DFT results

(101) surface of α-cristobalite SiO2 with 4.9 Q³ silanols/nm², band of the bend of OH bonded to Si (mixed with the motion of the slab's own bonds; Si-O stretch of OH bonded to Si; 2 modes per cell) at the reacting site before the step O-HfCl3* + H2O2 → O-HfCl2(OOH)* + HCl (earlier: HfCl4 binds at O-H and loses Cl as HCl), 1.6 nm² surface cell / HSE06-D3(BJ) (remark: not checked against measurements; less sure, as it couples to atoms that were held) / infrared band strength per cell for out-of-plane polarisation: 150 km/mol